A Ga atom (bonded to 6 O at 1.93 to 2.17 Å) in amorphous Ga-Zn oxide (Ga:Zn = 2:1) (defect-free, quenched sample 6) was studied in r²SCAN (remark: such values missed their lab check; a learned potential made the glass), where its quadrupole coupling C_Q of ⁷¹Ga equals 20.9 MHz and its field-gradient asymmetry η equals 0.57. A Ga atom (bonded to 4 O at 1.85 to 1.90 Å) in amorphous In-Ga-Zn-O (In:Ga:Zn = 1:4:1) (pristine, quenched model 5) was studied in HSE06 on r2SCAN geometries (remark: such values missed their lab check; a learned potential made the glass; the sign means little, as η is near 1), where its quadrupole coupling C_Q of ⁷¹Ga equals 13.6 MHz. Within HSE06 on r2SCAN geometries, a Ga atom (bonded to 5 O at 1.86 to 2.04 Å) in a-Ga-Zn-O (cation ratio Ga:Zn = 1:2) (pristine, quenched model 6) (remark: such values missed their lab check; a learned potential made the glass; the sign means little, as η is near 1) is found to have a quadrupole coupling C_Q of ⁷¹Ga of -8.6 MHz. A Ga atom (bonded to 4 O; 3.11 Å from the defect) at an O vacancy with one H 3.0 Å away (charge -1; as H on metal; the missing O was bonded to 1 In and 2 Zn; the metals nearest to the vacant site are In at 1.5 Å, Zn at 1.7 Å, Zn at 2.6 Å, Ga at 3.1 Å and Zn at 3.1 Å) in amorphous In-Ga-Zn oxide (In:Ga:Zn = 1:1:4) was studied in LAK on r2SCAN geometries (remark: such values missed their lab check; a learned potential made the glass; metals trap two of the electrons, and in HSE06 such forms are almost never as stable as charge +1), where its quadrupole coupling C_Q of ⁷¹Ga equals 22.4 MHz.